{"formula": "pyrite-type palladium pernitride", "sg": "Pa-3, cubic", "case": "neutral V_Pd, 48-atom supercell, Pd-rich conditions", "xc": "vdW-DF2", "remark": "doubtful: it includes the strain energy of another functional's geometry", "E_form [eV]": -0.50}
{"formula": "alpha-potassium lutetium tungstate", "case": "neutral Lu_i, supercell size: 48 atoms, reference: pure elements", "xc": "DFT (r2SCAN)", "E_form [eV]": 1.03}